Simulation summary

According to r2SCAN+rVV10, TlBi2Te (P4/mmm, tetragonal) has a theoretical density of 9.44 g/cm^3, an E_compound − E_competing phases of 135 meV/atom, a crystal binding energy relative to isolated atoms of 2.56 eV/atom and a DOS at the Fermi level of 0.62 per eV per atom.
At the r2SCAN+rVV10 level, Bi4O7 (P-1) shows a theoretical density of 9.32 g/cm^3, an E_compound − E_competing phases of -9 meV/atom and a crystal binding energy relative to isolated atoms of 4.00 eV/atom.
According to r2SCAN+rVV10, Bi2TiO5 (Cmc21) has a theoretical density of 7.54 g/cm^3, an E_compound − E_competing phases of 32 meV/atom and a crystal binding energy relative to isolated atoms of 5.15 eV/atom.
According to r2SCAN+rVV10, CsKSe3 (Cmc2_1, orthorhombic) has a theoretical density of 4.06 g/cm^3, an E_compound − E_competing phases of 3 meV/atom and a crystal binding energy relative to isolated atoms of 2.94 eV/atom.
According to r2SCAN meta-GGA, Ti5VC6 (C2/m, monoclinic) has a theoretical density of 5.07 g/cm^3, an E_compound − E_competing phases of 6 meV/atom, a crystal binding energy relative to isolated atoms of 7.06 eV/atom and a DOS at the Fermi level of 0.22 per eV per atom.
At the r2SCAN meta-GGA level, Ca3La3Au4 (Amm2, orthorhombic) shows a theoretical density of 7.69 g/cm^3, an E_compound − E_competing phases of 13 meV/atom, a crystal binding energy relative to isolated atoms of 3.91 eV/atom and a DOS at the Fermi level of 0.90 per eV per atom.
According to r2SCAN+rVV10, CuInGeS4 (I-4, tetragonal) has a theoretical density of 4.11 g/cm^3, an E_compound − E_competing phases of 2 meV/atom and a crystal binding energy relative to isolated atoms of 3.85 eV/atom. Measurements on CuInGeS4 (tetragonal) find a density of 4.0777 g/cm³ (calculated from X-ray cell).
According to r2SCAN meta-GGA, Lu4Al2O9 (P21/c) has a theoretical density of 7.70 g/cm^3, an E_compound − E_competing phases of 41 meV/atom and a crystal binding energy relative to isolated atoms of 7.00 eV/atom.
According to r2SCAN meta-GGA, Fe2Ni7 (P-31m, trigonal) has a theoretical density of 8.91 g/cm^3, an E_compound − E_competing phases of 79 meV/atom, a crystal binding energy relative to isolated atoms of 4.69 eV/atom and a DOS at the Fermi level of 0.78 per eV per atom.
According to r2SCAN+U, Na3V3O8 (P-3, trigonal) has a theoretical density of 3.31 g/cm^3 and an E_compound − E_competing phases of 26 meV/atom.
According to r2SCAN meta-GGA, AsN9 (P2_1/c, monoclinic) has a theoretical density of 2.26 g/cm^3, an E_compound − E_competing phases of 698 meV/atom and a crystal binding energy relative to isolated atoms of 3.91 eV/atom.
According to r2SCAN meta-GGA, ordered HfGe0.25Si0.75 (P2_1/m, monoclinic) has a theoretical density of 10.50 g/cm^3, an E_compound − E_competing phases of 6 meV/atom, a crystal binding energy relative to isolated atoms of 6.23 eV/atom and a DOS at the Fermi level of 0.18 per eV per atom.
At the r2SCAN meta-GGA level, CaTa2B6 (Immm, orthorhombic) shows a theoretical density of 7.78 g/cm^3, an E_compound − E_competing phases of 136 meV/atom, a crystal binding energy relative to isolated atoms of 6.64 eV/atom and a DOS at the Fermi level of 0.17 per eV per atom.
At the r2SCAN meta-GGA level, FeRh4Ga3 (P4/mmm, tetragonal) shows a theoretical density of 10.43 g/cm^3, an E_compound − E_competing phases of -3 meV/atom, a crystal binding energy relative to isolated atoms of 4.99 eV/atom and a DOS at the Fermi level of 0.27 per eV per atom.
At the r2SCAN meta-GGA level, Pd4Si (Cmmm) shows a theoretical density of 9.95 g/cm^3, an E_compound − E_competing phases of 20 meV/atom, a crystal binding energy relative to isolated atoms of 4.69 eV/atom and a DOS at the Fermi level of 0.37 per eV per atom. As measured, Pd4Si (amorphous) has a density of 10.3 g/cm³ (298 K).
At the optB86b-vdW level, HgSbAs (P3m1, trigonal) shows a theoretical density of 8.30 g/cm^3, an E_compound − E_competing phases of 55 meV/atom and a DOS at the Fermi level of 0.28 per eV per atom.
According to r2SCAN meta-GGA, YThN2 (P4/mmm, tetragonal) has a theoretical density of 8.99 g/cm^3, an E_compound − E_competing phases of 28 meV/atom, a crystal binding energy relative to isolated atoms of 6.73 eV/atom and a DOS at the Fermi level of 0.26 per eV per atom.
According to r2SCAN meta-GGA, ε-iron monosilicide (nonmagnetic calculation) has a theoretical density of 6.53 g/cm^3 and a crystal binding energy relative to isolated atoms of 4.94 eV/atom. In experiments on FeSi (P213), the density is 6.1 g/cm³ (300 K).
According to r2SCAN meta-GGA, ε-dititanium nitride (P4_2/mnm, tetragonal) has a theoretical density of 4.95 g/cm^3, an E_compound − E_competing phases of -52 meV/atom, a crystal binding energy relative to isolated atoms of 6.18 eV/atom and a DOS at the Fermi level of 0.45 per eV per atom. Experiment gives it a density of 4.91 g/cm³ (X-ray density).
According to r2SCAN meta-GGA, Mo3B (Cmcm, orthorhombic) has a theoretical density of 9.43 g/cm^3, an E_compound − E_competing phases of 79 meV/atom, a crystal binding energy relative to isolated atoms of 5.95 eV/atom and a DOS at the Fermi level of 0.63 per eV per atom.
At the r2SCAN meta-GGA level, K4RuO5 (C2, monoclinic) shows a theoretical density of 3.12 g/cm^3, an E_compound − E_competing phases of 25 meV/atom and a crystal binding energy relative to isolated atoms of 3.87 eV/atom.
At the r2SCAN+U level, Li3CuFe2O6 (C2/m) shows a theoretical density of 4.51 g/cm^3 and an E_compound − E_competing phases of 24 meV/atom.
At the r2SCAN+rVV10 level, CeCd(PO4)2 (I-4m2) shows a theoretical density of 5.05 g/cm^3, an E_compound − E_competing phases of -39 meV/atom and a crystal binding energy relative to isolated atoms of 5.66 eV/atom.
At the r2SCAN meta-GGA level, KLaTe2 (R-3m) shows a theoretical density of 4.58 g/cm^3, an E_compound − E_competing phases of -110 meV/atom and a crystal binding energy relative to isolated atoms of 4.10 eV/atom.
At the r2SCAN meta-GGA level, RbNaO (P4/nmm, tetragonal) shows a theoretical density of 3.82 g/cm^3 and an E_compound − E_competing phases of -6 meV/atom.
According to r2SCAN meta-GGA, Ni7Ge (Fm-3m) has a theoretical density of 9.28 g/cm^3, an E_compound − E_competing phases of 21 meV/atom, a crystal binding energy relative to isolated atoms of 4.66 eV/atom and a DOS at the Fermi level of 0.85 per eV per atom.
According to r2SCAN+rVV10, K3Cu8Te2S4 (C2/m, monoclinic) has a theoretical density of 5.10 g/cm^3, an E_compound − E_competing phases of 0 meV/atom, a crystal binding energy relative to isolated atoms of 3.70 eV/atom and a DOS at the Fermi level of 0.27 per eV per atom.
According to r2SCAN meta-GGA, Pd5Se8 (F-43m) has a theoretical density of 6.70 g/cm^3, an E_compound − E_competing phases of 45 meV/atom, a crystal binding energy relative to isolated atoms of 3.43 eV/atom and a DOS at the Fermi level of 0.31 per eV per atom.
At the r2SCAN+rVV10 level, BaAl3Si (I4mm, tetragonal) shows a theoretical density of 3.67 g/cm^3, an E_compound − E_competing phases of 42 meV/atom, a crystal binding energy relative to isolated atoms of 3.95 eV/atom and a DOS at the Fermi level of 0.32 per eV per atom.
According to r2SCAN+rVV10, La2PdGa3 (Fmmm) has a theoretical density of 7.10 g/cm^3, an E_compound − E_competing phases of 42 meV/atom, a crystal binding energy relative to isolated atoms of 4.47 eV/atom and a DOS at the Fermi level of 0.62 per eV per atom.
According to r2SCAN meta-GGA, CaAs2O6 (P-31m) has a theoretical density of 4.59 g/cm^3, an E_compound − E_competing phases of -73 meV/atom and a crystal binding energy relative to isolated atoms of 4.70 eV/atom.
At the r2SCAN+rVV10 level, Hg3WO6 (P-1, triclinic) shows a theoretical density of 9.98 g/cm^3, an E_compound − E_competing phases of 45 meV/atom and a crystal binding energy relative to isolated atoms of 3.95 eV/atom.